A slab model of the (001) surface of Fe₂Co (≈12-Å-thick layer, film plane {110} in the underlying cubic frame, outermost Fe exchanged for Mo) was studied in DFT (PBEsol), where its density of states within about 0.2 eV of the Fermi level equals 1.157 states/eV per atom, its spin polarisation near the Fermi level equals -41.13 % and its largest spin moment on one atom equals 2.533 μB.
The (001) surface of rutile SnO₂ (P4₂/mnm) (6.5 Å thick film) was studied in rigid-ion Morse (force field), where its surface energy equals 2.42 J/m².
Within DFT (PBE), the neutral point defect Taᵢ in TaSTe (I4̄m2) (24-site supercell) is found to have a density of states within about 0.4 eV of the Fermi level of 0.462 states/eV per atom.
The (112̄0) surface of Cd₃Se₂Te (P3m1) (9.0 Å thick film) was studied in HSE06@PBE, where its calculated band gap equals 1.95 eV.
A sheet of Sb2Se3 (Pnma) (2 layers) was studied in HSE06@PBE, where its electron affinity equals 4.04 eV. In the lab, Sb2Se3 (Pnma) shows an electron affinity of 4.15 eV.
A freestanding sheet of In₅GaSe₃Te₂S was studied in PET-OMat-S (machine-learned potential), where its mean in-plane Young's modulus of the sheet equals 45.38 N/m.
Within DFT (PBEsol), the (100) surface of PdNiGe₂ (Pmn2₁) (7.0 Å thick film) is found to have a mean distance to the nearest neighbour of 2.364 Å, a distance between the film's outermost nuclei of 5.239 Å and a shortest distance between two atoms of 2.286 Å.
Within DFT (PBE), Zn substituting for Al (site 1 of 2) in D022 TaAl3 (I4/mmm) (3.7% Zn) is found to have a density of states within about 0.4 eV of the Fermi level of 0.194 states/eV per atom.
A slab model of the (110) surface of Ni (with a thickness of about 9 Å) was studied in DFT (PBE), where its work function equals 4.55 eV.
ordered InP₀.₅As₀.₅ (P3m1) was studied in hybrid DFT (HSE06), where its calculated band gap equals 0.91 eV.
Ti₃C₂F (P4̄m2) was studied in BLYP (remark: doubtful: it includes the strain energy of another functional's geometry), where its energy of formation equals -0.98 eV per atom.
ordered In₀.₅Ga₀.₅Sb (P3m1) was studied in DFT (PBEsol) (remark: without LO-TO splitting), where its top optical phonon equals 207 cm⁻¹.
The (110) surface of beta1-Cu₃Al (Fm3̄m) (4.1 Å thick film) was studied in DFT (PBE), where its work function equals 4.66 eV.
KLi₂PS₄ (I4̄2m) was studied in DFT (r2SCAN), where its lattice constant a equals 6.483 Å and its lattice constant c equals 8.120 Å.
A sheet of Sb3GaSe3STe2 was studied in PET-MAD-S 1.6 (machine-learned potential) (remark: doubtful: it relaxed to a cell whose proportions differ from the given one's by over 8%), where its energy of mixing from Sb3GaSe4Te2 and Sb3GaS4Te2 as such sheets equals -5.380 meV/atom.
Within DFT-LDA, the neutral point defect Vac_W (site 1 of 4) in ordered WS₁.₇₅Se₀.₂₅ (P3m1) (48-atom host supercell, chemical potentials taken from the elemental phases) (remark: doubtful: it includes the strain energy of another functional's geometry) is found to have a defect formation energy of 6.58 eV.